Computed values

We ran HSEsol on Cs4NaSn8TeI3Cl16 (P1) and found that its net spin moment is 0.00 Bohr magnetons per atom.
We ran r2SCAN+U on the (120) surface plane of KVO3 (Pbcm, orthorhombic) and found that its surface energy σ is 0.27 J/m^2.
When Co3BeSi4 (R3, rhombohedral) is calculated with DFT (r2SCAN), the D_calc is 5.84 g cm⁻³, the atomization energy per atom is 4.81 eV atom⁻¹ and the N(EF) is 0.332 per eV per atom.
When Sc3Zr4Tc16Zn (P3m1) is calculated with DFT (r2SCAN), the ΔEf is -0.27 eV atom⁻¹.
We ran DFT (r2SCAN) on gamma-MoC (P-6m2) (spin-orbit: if heavy) and found that its ρ(300 K) for 8 nm × 8 nm wire (r2SCAN, SOC-corrected where applicable) is 22.3 μΩ·cm.
When Mn3FeBi4 (P-3m1, trigonal) is calculated with DFT (r2SCAN), the ΔEf is 0.06 eV atom⁻¹.
When CaPt2AuB (P4/nmm, tetragonal) is calculated with phonons alone in r2SCAN, at 300 K, the electron λ_mfp (300 K, r2SCAN) is 15.1 nm.
When AlVTe2O8 (P21/c) is calculated with r2SCAN+D4, the ΔEf is -2.01 eV atom⁻¹.